- In3Ga2As3Sb2 (Imm2): DFT (PBEsol) formation energy -0.13 eV/atom
- AgZnBi (C2/m), Sb substituting for Zn, 1 in 8: SCAN+rVV10 (remark: doubtful: it includes the strain energy of another functional's geometry) substitution energy 0.62 eV
- Pt2Ag (P-3m1), (0001) surface, 14.0 Å film: optB88-vdW (remark: doubtful) work function 6.14 eV
- stannite Cu2CdSiTe4 (I-42m), substitutional vanadium on the Cd site, 1 in 4: r2SCAN meta-GGA net spin moment of the cell 3 μB, largest spin moment on one atom 2.720 μB
- LaCrCl3F3 (Fmm2): HSE06 hybrid DFT mean distance from Cl to its nearest neighbour 2.337 Å
- Y4CS3 (I4/mmm): HSE06 hybrid DFT (remark: doubtful: it includes the strain energy of another functional's geometry) formation energy -1.84 eV/atom
- Ir8Ni3 (C2/m), (001) face, 9.3 Å film: r2SCAN meta-GGA mean distance to the nearest neighbour 2.588 Å, distance between the film's outermost nuclei 8.186 Å, shortest distance between two atoms 2.531 Å
- TiPt2S5Se (P3m1), substitutional As on the Se site, 1 in 4: r2SCAN+D3(BJ) lattice constant a 3.531 Å, lattice constant c 15.81 Å, mean distance from the doped site to its 3 nearest neighbours 2.573 Å, change in volume per atom -2.323 %
- K2VCl3F (Immm), (010) face, 12.2 Å film: HSE12s (remark: not the ground state) net magnetic moment 0.43 μB/atom
- AgAlTe2 (I-42d), Fe substituting for Al, 1 in 8: WC (remark: doubtful: it includes the strain energy of another functional's geometry) substitution energy 2.10 eV
- La3CoGa3Sn2 (P-62m): GAM (remark: doubtful: it includes the strain energy of another functional's geometry) formation energy -0.39 eV/atom
- Hf2ZrTiSi8 (C222), neutral Zr antisite on the Hf site, 24-atom cell: revTPSS density of states within about 0.4 eV of the Fermi level 0.346 states/eV per atom
- Hf3ZrCN2 (R3m), (11-20) face, 4.8 Å film: r2SCAN meta-GGA work function 3.34 eV
- Zr2VCo3 (R-3m), neutral Zr vacancy, 24-atom cell: r2SCAN meta-GGA density of states within about 0.4 eV of the Fermi level 0.845 states/eV per atom
- K3Ta2FeO9 (P-3m1), neutral Fe antisite on the Ta site, 30-atom cell: HSEsol theoretical widest gap near the Fermi level 0.457 eV, theoretical gap between filled and empty levels 0.000 eV, net spin moment of the cell 13 μB, largest spin moment on one atom 4.055 μB
- scheelite-type LiBiF4, (001) face, 11.2 Å film: DFT (PBEsol) surface energy 0.55 J/m2
- AuCu5Sn3Bi3 (P3m1), Fe substituting for Cu (site 1 of 5), 1 in 15: r2SCAN meta-GGA density of states within about 0.4 eV of the Fermi level 0.404 states/eV per atom, spin polarisation near the Fermi level -4.68 %, net spin moment of the cell 2.791 μB, largest spin moment on one atom 2.767 μB
- TiTaCo2Al4 (P4mm), neutral Ti-on-Ta antisite, 32-atom cell: r2SCAN meta-GGA density of states within about 0.4 eV of the Fermi level 0.629 states/eV per atom
- Ti4C3O (Cmmm), neutral O vacancy, 32-atom cell: AM05 density of states within about 0.4 eV of the Fermi level 0.316 states/eV per atom
- PdInPb (Ima2): PBEsol+DMFT theoretical band gap 0.00 eV
- layered perovskite NaLaTiO4, (100) face, 9.4 Å film: mBEEF (remark: doubtful: it includes the strain energy of another functional's geometry) surface energy 0.84 J/m2
- RuCuAl2 (Fm-3m), (110) surface, 6.3 Å film: r2SCAN+SOC density of states within about 0.2 eV of the Fermi level 0.411 states/eV per atom
- Mg5NiZn4 (P4/mmm), (110) face, 6.7 Å film: WC (remark: doubtful: the cells may differ in a second way, such as a distortion that only some of them made, so their differences needn't come from the stated change) work function 3.64 eV
- HfZrCu3 (Cmcm): r2SCAN+SOC formation energy -0.13 eV/atom